Simulation summary

According to r2SCAN, O vacancy decorated with 2 H atoms near the amorphous Al2O3/amorphous SiO2 interface (at a depth of 2.1 Å in amorphous Al2O3 from interface 1) (remark: one site in one model; shallow levels aren't counted; the passivant doesn't stay bonded at the defect) has an equilibrium charge state for EF = E_VBM of a-Al2O3 of 4 e and an equilibrium defect charge in the n-type limit, EF = EC of amorphous Al2O3 of 0.00 e.